Formula	Case	Method	Remark	Result
cubic yttrium sesquioxide	Pd-on-Y substitution (Pd_Y), site 8a, first coordination shell 6 × O, average site–O distance 2.28 Å	r2SCAN with HSE06 band edges	such peaks were too low in GaN	E_em (radiative e⁻ capture, initial charge 0) 1.63 eV
hexagonal cadmium monosulfide	Ti-on-Cd substitution (Ti_Cd)	r2SCAN+rVV10	-	Bader charge on Ti for defect charge state q = +2 1.86 e; Bader charge on Ti for defect charge state q = +1 1.71 e; Bader charge on Ti for defect charge state q = 0 1.44 e
HfO2 in the tetragonal P42/nmc phase with 6.25% silicon substitution on the cation sublattice	lattice-matched to the polar phase's (001) plane under +3% biaxial strain, own minimum-energy orientation, cation disorder from a single Hf30Si2O64 SQS	HSE06 on r2SCAN+rVV10 geometries	the same calculation in r2SCAN+rVV10 missed its lab check; the tetragonal cell is distorted, and is tetragonal only on average	total energy referenced to the monoclinic film 62.9 meV per formula unit
low-density a-InGaZnO4 (ρ = 4.75 g/cm³)	O atom (bonded to 2 In and 1 Zn; 3.52 Å from the defect) at an O vacancy holding one H (charge -1; as H on metal; the missing O was bonded to 1 In, 1 Ga and 1 Zn; nearest metals In at 1.7 Å, Zn at 1.8 Å, Ga at 2.3 Å, In at 3.7 Å and In at 4.2 Å)	LAK on r2SCAN geometries	such values missed their lab check; a learned potential made the glass; metals trap two of the electrons, and in HSE06 such forms are almost never as stable as charge +1	oxygen-17 quadrupolar coupling C_Q 4.57 MHz